DD-r2SCANH predicts that YHOSe [P21/m] (-4.5% biaxial strain in the (001) plane, other dimensions held) has a computed bandgap energy of 3.47 eV.

BLYP gives Mo3C2 [R-3c] a computed bandgap energy of 0.00 eV. When Mo3C2 (complex hexagonal, P63/mmc) is measured, the band gap is 0 eV (a metal, no gap).

r2SCAN predicts that SrZrSi2O7 [C2] has a computed bandgap energy of 5.26 eV.

HISS gives HfPt2Se4Te2 [P-3m1] (on the lattice of TiPt2Se4Te2) a computed bandgap energy of 0.00 eV.